Formula & Symmetry & System & Method & Remark & Result \\
\hline
Sc3AlN4 & I4/mmm & substitutional titanium impurity at the scandium site (site 2 of 2), 1 in 12 & revTPSS & - & calculated widest band gap in the vicinity of the Fermi level 0.235 eV; calculated gap between the highest occupied and lowest unoccupied levels 0.000 eV \\
Ti2VC3 & Immm & (001) surface, 18.0 Å film & GGA-PBE & doubtful: it includes the strain energy of another functional's geometry & γ_surf 3.41 J/m^2 \\
tetragonal lead(II) oxide & - & neutral missing oxygen atom, under -1.5% of biaxial strain in the (001) plane, 32-atom cell, O-rich & GGA-PBEsol & doubtful: it includes the strain energy of another functional's geometry & defect formation enthalpy ΔH_f 3.51 eV \\
Ga2Te2ClI & P2/m & atomically thin sheet, 1 layer & HSE06@PBE & doubtful & IP 6.62 eV \\
YTi2Ga4 & I4/mmm & neutral Ga vacancy, 28-atom cell & DFT-LDA & - & mean outward relaxation of the nearest neighbours around the defect -0.028 Å; largest displacement magnitude among host-lattice atoms 0.159 Å \\
Nb4CoSi (101) surface & P4/mcc & 7.7 Å film & r²SCAN & - & E_vac − E_F 4.11 eV \\
Li4MgBi3 & I4/mmm & - & PET-OMat-S (machine-learned potential) & - & ΔH_f -0.33 eV per atom \\
alpha-germanium monosulfide & - & atomically thin sheet, 4 layers & rev-vdW-DF2 & - & conduction-band effective mass 1.78 m0 \\